{"compound": "cyclo[CH(O)CH2CH2CHCHCH2CH2CH] adsorbed on Ru(0001)", "method": "r2SCAN+rVV10//rev-vdW-DF2", "remark": "the same calculation in rev-vdW-DF2 missed its lab check", "formation energy (against H2O(g), CH4(g) and H2(g)) [eV]": 6.75}